Computed values

Pt1 S1 Se1 in P3m1, trigonal was studied in RPA@r2SCAN, where its enthalpy of mixing ΔH_mix from the P-3m1 end members PtS2 and PtSe2 equals 10.21 meV per atom.